We ran r2SCAN+rVV10 on a C atom (bonded to 2 H, C and Si) of intact adsorbed Si(nPr)(OMe)3 on bare Mo(110) (coverage 0.65 per nm²) (remark: at best metastable, as a reacted form is lower) and found that its bond length C-H is 1.10 Å, its bond length C-C is 1.54 Å, its bond length C-Si is 1.86 Å and its height above the adsorbate-free surface's top heavy atom is 4.8 Å.
When the reaction Al(acac)Cl2* → AlCl2* + acac* on Al-terminated NiAl(100) (acac: acetylacetonate) is calculated with r2SCAN+rVV10//rev-vdW-DF2 (remark: the same calculation in rev-vdW-DF2 missed its lab check; DFT didn't follow the whole path), the energy of the transition state relative to the gas-phase reactant is -2.82 eV.
When the reaction GeH4(g) → GeH3* + H* (dissociative adsorption; GeH3 goes to the Ga atom and H to the P atom) at two bonded surface atoms (bare Ga and bare P) on clean GaP(110) slab (1.25 nm² cell) is calculated with RPBE//r2SCAN+rVV10 (remark: r2SCAN+rVV10 missed its lab check on barriers), the activation barrier (from the adsorbed state) is 1.24 eV, the transition-state energy (relative to the separated reactants) is 1.34 eV, the reverse barrier is 0.92 eV and the overall barrier (largest rise from any state to a later one) is 1.34 eV.
When an O vacancy near the interface of HfO2/SiO2 on Si(110) (0.1 Å into the amorphous HfO2 from interface 2, the first interface of SiO2 with HfO2, at a site bonded to 2 Hf + 1 Si) is calculated with DFT-r2SCAN (remark: one site in one model; a nearby site is lower; a lower state of another sort isn't counted; a lower structure may be missing; the same calculation in HSE06 missed its lab check), the effective correlation energy U (charge +1) is 0.53 eV.
When SiC (F-43m) (in biaxial tension in (110), equal strains in the plane, free along its normal) is calculated with DFT-r2SCAN, the strain normal to the plane (at 0.8% biaxial strain) is -0.2 %, the strain normal to the plane (at 2% biaxial strain) is -0.5 %, the strain normal to the plane (at 4% biaxial strain) is -0.8 %, the strain normal to the plane (at 6% biaxial strain) is -1.1 %, the strain normal to the plane (at 8% biaxial strain) is -1.3 % and the strain normal to the plane (at 10% biaxial strain) is -1.4 %.
When the reaction Mo((CH3)3CN)2(N(CH3)2)2(g) + 2 SiH3N(CH3)2(g) → MoSi2(s) + 2 CH3C(CH2)CH3(g) + 2 CH3NCH2(g) + 4 HCN(g) + 9 H2(g) is calculated with optB88-vdW//rev-vdW-DF2 (remark: this method missed its lab check, putting depositions too far uphill), the electronic reaction energy is 10.37 eV, the reaction free energy with each gas at 1 bar (200 °C) is -0.64 eV, the reaction free energy with each gas at 1 bar (300 °C) is -2.53 eV and the reaction free energy with each gas at 1 bar (400 °C) is -4.44 eV.
When a surface O atom (bonded to H and 2 La; accepting an H bond from O; 0.2 Å above the adsorbate-free surface's top heavy atom) beside intact adsorbed MeOH on hydroxylated (0001) slab of hexagonal La2O3 (OH coverage: 10.0 nm⁻²) (coverage 0.83 per nm²) is calculated with r2SCAN ΔSCF on r2SCAN+rVV10 geometries (remark: its lab check passed, but had no case like this; one of several forms of this termination; the surface is metastable, as it has a lower form; the substrate's O line converged slowly; a bond of the surface opens; a little less sure, as it converged slowly), the core-level O 1s binding-energy shift (relative to the substrate's own line) is 2.81 eV and the final-state (screening) part of the O 1s shift (relative to the substrate's own line) is 1.54 eV.
When the H–In complex (H(i)–In(Hf)) in m-HfO2 (net spin 1 μB at charge -1 and 0 μB at charge -2, in a metastable form at charge -2) is calculated with DFT-HSE06 (remark: one charge is never the lowest (negative U); a lower electronic state was found; the pair isn't bound at some charges; one charge would lose its carrier to a band; the host also self-traps holes; such values missed their lab check), the emission width at 0 K (hole capture at charge -2) is 0.48 eV.
We ran DFT-r2SCAN on the 12 O atoms (those within 4 Å of the defect) at an O vacancy (charge +2; the missing O was bonded to 2 In and 1 Zn; nearest metals In at 2.1 Å, Zn at 2.2 Å, In at 2.3 Å, Zn at 2.6 Å and Zn at 3.2 Å) in a-In-Zn-O (cation ratio In:Zn = 1:2) (remark: not checked against measurements; a learned potential made the glass; without the cell's charged background, about 0.2 eV higher per unit of positive charge) and found that its mean initial-state O 1s binding-energy shift (relative to the same atoms without the defect) is 0.16 eV.
When a Hf atom occupying a Ta lattice site in C1 Ta1 (Fm-3m) (rich limits set by the pure elements or spontaneous vacancies, ignoring other compounds) is calculated with RPBE on r2SCAN geometries (remark: not checked against measurements), the solution energy (Ta-rich, Hf from bulk Hf) is -1.73 eV and the solution energy (C-rich, Hf from bulk Hf) is -2.14 eV.
When an F atom (bonded to Ta of the surface) of reacted CH3F (split into CH3 (on Ta) and F (on Ta)) on clean, distorted cubic TaN(100) surface (coverage 0.65 per nm²) is calculated with RPBE ΔSCF on r2SCAN+rVV10 geometries (remark: not checked against measurements; the thin slab distorts; the surface is metastable, as it has a lower form; the slab is probably too thin, so it may be 0.4 eV off; other products may be lower), the core-level F 1s binding-energy shift (relative to F bonded to C in gaseous CH3F, after adding the adsorbate-free surface's work function) is -5.38 eV.
We ran HISS on near-interface O interstitial in HfO2/Si(001) (0.9 Å into the amorphous HfO2 from interface 2, the lower (001) face of Si against HfO2, bonded to 1 Hf + 1 Si at charge 0, bonded to 1 Hf + 1 Si at charge -2) (remark: one site in one model; shallow levels aren't counted; the defect moves or rebonds away from this site) and found that its stable charge across the gap of Si is 0.00 e.